crystal	system	method	remark	log10 of the uptake rate on WC(0001) over that on SiO2 (150 °C)	log10 of the uptake rate on WC(0001) over that on SiO2 (250 °C)	log10 of the uptake rate on WC(0001) over that on SiO2 (350 °C)
bare WC(0001), ending in W versus amorphous SiO2 with 4.1 OH per nm²	initial uptake of (cyclopentadienyl)tris(dimethylamido)hafnium with no inhibitor, precursor pressure at the surface 10 Pa	transition-state theory on r²SCAN+rVV10 (no better than guessing on published processes)	this method missed its lab check on sticking probabilities; first steps on ideal surfaces, not a film's selectivity; one patch of a glass that a learned potential made; the slab has a lower form; this approach missed its lab check on selectivity; uptake on WC(0001) may be too high	0.0	0.0	0.0